DFT results

Ga2Al3SbP4 (space group Cm) by N12 => mixing energy relative to Ga2Al3Sb5 and Ga2Al3P5 in the Cm structure 26.31 meV atom⁻¹